Calculated properties

the study of adsorption in HSE06 (starting from r2SCAN's structures) gives the (0001) surface plane of Ta2Ti2LiN5 (R-3m) a chlorine adsorption energy calculated with the HSE06 hybrid functional of -0.67 eV.
r2SCAN+rVV10 predicts that SnHfO4 (P2_12_12) has a modulus of rigidity (G) of 79 GPa and a Young's modulus E of 209 GPa.
DFT (r2SCAN) gives the (103) surface of V3W2Re2Os2Al (I4/mmm) a surface energy per unit area of 3.5 J/m2.
r2SCAN0 gives CrY8Sr3F32 (Cm) a theoretical energy band gap of 6.7 eV.
G0W0@r2SCAN (with r2SCAN's spin-orbit coupling added) gives SnInAgSe2S2 (Imma) a theoretical minimum direct band gap (G0W0+SOC) of 1.19 eV and a theoretical minimum direct gap minus fundamental gap from G0W0 with spin-orbit coupling of 0.08 eV.
DFT (r2SCAN) gives HfSiO (Cmcm) a density ρ of 8.71 g/cm³, a formation energy with respect to competing phases of 380 meV per atom, an atomisation energy per atom of 6.43 eV/atom and a DOS at E_F of 0.16 per eV per atom.
r2SCAN+rVV10 predicts that PtP4F12 (I-43m) has an average volume per atom of 15 Å³ per atom.
DFT (r2SCAN) gives the (10-13) surface plane of Fe7Mn2Si3 (P3m1) a surface energy per unit area of 2.3 J/m2.
r2SCAN+rVV10 gives SnThLiP3 (P-3m1) a ΔH_f of -0.7 eV/atom.
r2SCAN+rVV10 gives RbSbS3 (Pca2_1) a modulus of rigidity (G) of 10 GPa and a Young's modulus E of 26 GPa.
hybrid DFT (HSE06) gives Al2TlKAs4S10 (P1) a theoretical energy band gap of 2.6 eV.
rev-vdW-DF2 predicts that Sn2TeBr2 (R-3m) has a ΔH_f of -0.6 eV/atom.
DFT (r2SCAN) predicts that CuTaW3S8 (P63/mmc) has a density ρ of 7.67 g/cm³, a formation energy with respect to competing phases of 43 meV per atom and an atomisation energy per atom of 5.45 eV/atom.
HSE06, as a correction to r2SCAN+rVV10 predicts that the (01-12) surface plane of gallium selenate (R-3) has an ionization potential from the HSE06 hybrid functional of 10.48 eV and a HSE06 electron affinity of the most stable surface of 5.49 eV.
DFT (r2SCAN) predicts that PtNa3O4 (I4/m) has a maximum local moment m_max of 0.84 μB, a magnetic polarization J of 0.00 T and an E(lowest non-FM order) − E(FM) of -13.7 meV per magnetic atom.
DFT (r2SCAN) predicts that MgBaSe2 (Pnma) has a modulus of rigidity (G) of 20 GPa and a Young's modulus E of 52 GPa.